Calculated properties

Calculations on an ordered alloy with Ta on 1 of 16 Mo sites in Mo (space group Im-3m) (neutral Mo15Ta cell of symmetry Pm-3m) with DFT (r2SCAN) yield a lattice constant a_avg expressed for the parent unit cell of 3.160 Å.
Calculations on an ordered alloy with Hf substituting for 1 of 16 Cu atoms in Cu (copper) (space group Fm-3m) (neutral Cu15Hf cell, space group Im-3m) with DFT (r2SCAN) yield a lattice constant a_avg expressed for the parent unit cell of 3.641 Å.
Calculations on an ordered alloy with Cr substituting for 1 of 16 Ru atoms in Ru (ruthenium metal) (space group P63/mmc) (neutral Ru15Cr supercell, space group P-6m2) with DFT (r2SCAN) yield a lattice constant a_avg expressed for the parent unit cell of 2.698 Å, an average c-axis length normalized to the host unit cell of 4.265 Å and a local magnetic moment on Cr of 2.02 μB.